formula  theory  remark  log10 of the desorption rate constant in s⁻¹ (200 °C)  log10 of the desorption rate constant in s⁻¹ (300 °C)  log10 of the desorption rate constant in s⁻¹ (400 °C)
MoI3 adsorbed on Mo(110)  detailed balance with unit sticking on optB88-vdW//rev-vdW-DF2  the same calculation in rev-vdW-DF2 missed its lab check on binding energies; a bond is so stretched that an adsorbate may be little more than its pieces; some starts fell apart, so it may be short-lived  -54.5  -41.8  -32.9
HN(CH<sub>3</sub>)<sub>2</sub>/Al<sub>3</sub>Sc(111) with mixed Al/Sc termination  detailed balance with unit sticking on optB88-vdW//rev-vdW-DF2  the same calculation in rev-vdW-DF2 missed its lab check on binding energies  4.8  6.8  8.2
AlCp adsorbed on Al/Co-terminated CoAl(110)  detailed balance with unit sticking on optB88-vdW//rev-vdW-DF2  the same calculation in rev-vdW-DF2 missed its lab check on binding energies  -14.2  -8.9  -5.3
adsorbed SiBr<sub>3</sub>CH<sub>3</sub> on Si–Ti-terminated C54-TiSi<sub>2</sub>(131) (lattice constants ordered a < b < c)  detailed balance with unit sticking on r2SCAN+rVV10//rev-vdW-DF2  the same calculation in rev-vdW-DF2 missed its lab check on binding energies  4.7  6.7  8.1
O2 adsorbed on N/Ti-terminated TiN(100)  detailed balance with unit sticking on optB88-vdW//rev-vdW-DF2  the same calculation in rev-vdW-DF2 missed its lab check on binding energies  -16.5  -10.7  -6.7
AlBrCl2 adsorbed on Al-terminated Al3Ti(110)  detailed balance with unit sticking on rev-vdW-DF2  this method missed its lab check on binding energies  -4.7  -1.0  1.6
SiO adsorbed on Si-terminated Mo3Si(110)  detailed balance with unit sticking on RPBE//rev-vdW-DF2  the same calculation in rev-vdW-DF2 missed its lab check on binding energies  -6.0  -2.1  0.6
Ni(111) with adsorbed NiO  detailed balance with unit sticking on RPBE//rev-vdW-DF2  the same calculation in rev-vdW-DF2 missed its lab check on binding energies  -15.8  -10.2  -6.2
aluminum with 3 N(CH<sub>3</sub>)<sub>2</sub> ligands on the Al/Ir-terminated IrAl(110) surface  detailed balance with unit sticking on optB88-vdW//rev-vdW-DF2  the same calculation in rev-vdW-DF2 missed its lab check on binding energies  -13.5  -7.8  -3.8
SiF2I2 adsorbed on Si-terminated tetragonal WSi2(112)  detailed balance with unit sticking on r2SCAN+rVV10//rev-vdW-DF2  the same calculation in rev-vdW-DF2 missed its lab check on binding energies  11.7  12.5  13.1
Al(C<sub>2</sub>H<sub>5</sub>)<sub>3</sub>* on Al-terminated RuAl(100)  detailed balance with unit sticking on r2SCAN+rVV10//rev-vdW-DF2  the same calculation in rev-vdW-DF2 missed its lab check on binding energies  -0.1  3.2  5.6
Al(EtCp) adsorbed on Al/Ni-terminated NiAl(110)  detailed balance with unit sticking on optB88-vdW//rev-vdW-DF2  the same calculation in rev-vdW-DF2 missed its lab check on binding energies  -8.1  -3.6  -0.5
MoOI<sub>2</sub>/MoSi<sub>2</sub>(10-11) (hexagonal phase, Si termination)  detailed balance with unit sticking on r2SCAN+rVV10//rev-vdW-DF2  the same calculation in rev-vdW-DF2 missed its lab check on binding energies  -29.8  -21.3  -15.3
Cu(111) with adsorbed HF  detailed balance with unit sticking on r2SCAN+rVV10//rev-vdW-DF2  the same calculation in rev-vdW-DF2 missed its lab check on binding energies  11.4  11.6  11.8
cyclic C(CH<sub>2</sub>)CHCHCHCH adsorbed on the Pt(111) surface  detailed balance with unit sticking on r2SCAN+rVV10//rev-vdW-DF2  the same calculation in rev-vdW-DF2 missed its lab check on binding energies  -22.8  -15.5  -10.4
CH<sub>3</sub>CCH/ε-TaN(10-11) (N-terminated surface)  detailed balance with unit sticking on RPBE//rev-vdW-DF2  the same calculation in rev-vdW-DF2 missed its lab check on binding energies  -7.9  -3.4  -0.3